Simulation summary

## a-InGaO (In:Ga = 1:5), Ga atom (neighbours O at 1.82, 1.86 and 2.01 Å; H at 1.52 Å; nearest metal Ga at 2.97 Å; 1.52 Å from the defect) at interstitial H (charge -1; as H on metal; nearest metals Ga at 1.5 Å, Ga at 2.2 Å, Ga at 2.6 Å, Ga at 3.2 Å and Ga at 3.3 Å)
HSE06 on r2SCAN geometries results
remark: such values missed their lab check; a learned potential made the glass; usually not the lowest form at this charge
quadrupole coupling C_Q of ⁷¹Ga: 34.5 MHz
field-gradient asymmetry η: 0.58

## a-GaZnO (Ga:Zn = 2:1), Ga atom (bonded to 4 O; 3.67 Å from the defect) at an O vacancy with one H 2.2 Å away (charge -1; as H on metal; the missing O was bonded to 2 Ga and 1 Zn; the metals nearest to the vacant site are Ga at 1.2 Å, Zn at 1.9 Å, Ga at 2.4 Å, Ga at 2.7 Å and Zn at 3.1 Å)
HSE06 on r2SCAN geometries results
remark: such values missed their lab check; a learned potential made the glass; metals trap two of the electrons
quadrupole coupling C_Q of ⁷¹Ga: 19.9 MHz